Computed values

Compound	Symmetry	Case	Theory	Remark	Result
pristine (111) facet of Cu	-	ordered monolayer of the thiol C4H10S (R-SH → RS* + ½ H2, R = butyl), coverage 5.21 molecules nm⁻², 2 per surface cell	optB88-vdW on rev-vdW-DF2 geometries	not checked against measurements; without the metal adatoms that real thiolates bind	reaction energy per molecule (from the uncoated surface and the gas, negative if favourable) -1.47 eV
β-Si3N4	P63/m	Ge on Si's site next to interstitial H, in its lowest form at each charge	DD-r2SCAN	not checked against measurements	relaxation volume (charge -1, Fermi level at the valence band top) 5.7 Å³; relaxation volume (charge -1, Fermi level at the conduction band bottom) 3.5 Å³; slope of the formation energy with tensile biaxial strain in the (001) plane (charge -1, Fermi level at the valence band top) -250 meV/%; slope of the formation energy with tensile strain under uniaxial stress along [100] (charge -1, Fermi level at the valence band top, minimum over orientations) -163 meV/%; slope of the formation energy with tensile strain under uniaxial stress along [100] (charge -1, Fermi level at the valence band top, maximum over orientations) 8 meV/%
α-CaGe2	-	r2SCAN-optimized geometry	HSE06 + Boltzmann transport with a constant mean free path	not checked against measurements	transverse orbital magnetoresistance Δρ/ρ (averaged over three axes, with field times mean free path at 100 T nm) 2.2 %; transverse orbital magnetoresistance Δρ/ρ (averaged over three axes, with field times mean free path at 1000 T nm) 120 %; longitudinal orbital magnetoresistance Δρ/ρ (averaged over three axes, with field times mean free path at 100 T nm) 0.53 %; longitudinal orbital magnetoresistance Δρ/ρ (averaged over three axes, with field times mean free path at 1000 T nm) 11 %
the reaction CH3N* → CH2N* + H* on Si-terminated TiSi(210) (axes b < c < a)	-	-	r2SCAN+rVV10//rev-vdW-DF2	the same calculation in rev-vdW-DF2 missed its lab check	activation barrier from the adsorbed reactant 0.83 eV